{"compound": "Ca3Al3Sn2SbO14", "space_group": "P321, trigonal", "method": "DFT (PBEsol)", "directional harmonic mean hole mass ⟨1/m_h*⟩⁻¹ [m0]": 3.060}
{"compound": "CsGeF3", "space_group": "R3c, rhombohedral", "method": "DFT-LDA", "volume [Å³ per atom]": 18.9}
{"compound": "MgCd3S2Se2", "space_group": "R3m", "method": "TPSSh", "calculated minimum vertical band gap [eV]": 1.215}
{"compound": "RaPtCl6", "space_group": "R-3m", "method": "MN12-SX", "strong-absorption onset (α = 10 μm⁻¹) [eV]": 3.959, "589 nm reflectivity [%]": 12.37, "n(589 nm)": 2.085, "absorption index k at 589 nm": 0.000, "n(193 nm)": 1.746, "absorption index k at 193 nm": 1.046}
{"compound": "In8Ge3", "space_group": "C2/m", "method": "PET-OMAD-S (machine-learned potential)", "remark": "doubtful: it relaxed to a cell whose proportions differ from the given one's by over 8%", "softest optical mode frequency at q = 0 (negative if unstable) [1/cm]": 23.71}
{"compound": "VMnAl2", "space_group": "P4/mmm, tetragonal", "system": "+1.5% biaxial strain parallel to (001)", "method": "DFT (r2SCAN)", "remark": "doubtful", "volume [Å³ per atom]": 14.2}
{"compound": "Sc4ZrO", "space_group": "C2/c, monoclinic", "method": "SevenNet-0 (machine-learned potential)", "E_f [eV per atom]": -1.00}
{"compound": "K5VO5", "space_group": "C2/c, monoclinic", "method": "PBE+U", "calculated gap between occupied and unoccupied bands at the sampled k-points (may overestimate the band gap, reported as 0 below 0.1 eV) [eV]": 2.56}
{"compound": "Ta2W3N5", "space_group": "Amm2, orthorhombic", "system": "+2% biaxial strain parallel to (001)", "method": "DFT (r2SCAN)", "density of electronic states g(E) within roughly 0.2 eV on either side of the Fermi level [states/eV per atom]": 0.417, "strain energy per atom [meV per atom]": 19.76, "mean in-plane stress σ_∥ (positive = tensile) [GPa]": 14.59}
{"compound": "BaHgCu2P2", "space_group": "P-3m1, trigonal", "method": "hybrid DFT (HSE06)", "calculated band gap E_g [eV]": 0.00}
{"compound": "TaNi2Mo8", "space_group": "C2/m, monoclinic", "method": "r2SCAN+rVV10", "calculated band gap E_g [eV]": 0.00}
{"compound": "VPt3", "space_group": "P63/mmc, hexagonal", "method": "MEAM (force field)", "bulk modulus [GPa]": 284}
{"compound": "Ag7Al", "space_group": "Fmmm, orthorhombic", "system": "shear strain of +3% between the [010] and [100] directions", "method": "optB88-vdW", "density of electronic states g(E) within roughly 0.2 eV on either side of the Fermi level [states/eV per atom]": 0.280}
{"compound": "FeTeCl7", "space_group": "P1, triclinic", "system": "under an applied pressure of 8 GPa", "method": "rev-vdW-DF2", "largest local magnetic moment (spin contribution) [μB]": 3.598}
{"compound": "Nb4GaC2As", "space_group": "P-6m2, hexagonal", "method": "DFT (r2SCAN)", "volume [Å³ per atom]": 14.4}
{"compound": "ordered Al0.5Ga0.5Te", "space_group": "P4/nmm, tetragonal", "system": "ε_biax = -1.5% in the (001) plane, all other strains zero", "method": "PET-OMat-S (machine-learned potential)", "strain energy per atom [meV per atom]": 3.559, "mean in-plane stress σ_∥ (positive = tensile) [GPa]": -1.448}
{"compound": "MgLu3Rh3Cu2", "space_group": "Amm2, orthorhombic", "system": "+1.6% biaxial strain parallel to (001)", "method": "OFR2", "calculated band gap E_g [eV]": 0.00}
{"compound": "ordered ZrTa2MoSi1.5Ge0.5", "space_group": "C2, monoclinic", "method": "DFT (r2SCAN)", "density of electronic states g(E) within roughly 0.4 eV on either side of the Fermi level [states/eV per atom]": 0.637}
{"compound": "LaScH2I4", "space_group": "C2/m, monoclinic", "method": "rVV10", "volume [Å³ per atom]": 27.2}
{"compound": "Sn2Pb3Se2Te3", "space_group": "R-3m, rhombohedral", "method": "hybrid DFT (HSE06)", "calculated band gap E_g [eV]": 0.47}
{"compound": "ordered Al0.25In0.25Ga0.5P0.25Sb0.75", "space_group": "P1, triclinic", "method": "PET-MAD-S 1.6 (machine-learned potential)", "volume [Å³ per atom]": 28.2}
{"compound": "BeHg3STe3", "space_group": "R3m, rhombohedral", "method": "DFT (PBEsol)", "calculated band gap E_g [eV]": 0.00}
{"compound": "Fe3MnNi8", "space_group": "C2/m, monoclinic", "method": "DFT (PBEsol)", "volume [Å³ per atom]": 10.7}
{"compound": "monoclinic perovskite bismuth manganese trioxide", "space_group": "C2/c, monoclinic", "system": "opposite spins on successive (100) layers", "method": "DFT (r2SCAN)", "volume [Å³ per atom]": 12.2}